First-principles data

When rhombohedral CdFe4V2O12 [R3m, No. 160] is calculated with r²SCAN+U, the calculated density is 4.51 g cm⁻³ and the energy relative to competing phases is 67 meV atom⁻¹.
When MnAlGe2 [Cmcm] is calculated with DFT (r2SCAN), the calculated density is 6.19 g cm⁻³, the energy relative to competing phases is 219 meV atom⁻¹, the cohesive energy E_c is 3.59 eV atom⁻¹ and the density of states at the Fermi level is 0.25 per eV per atom.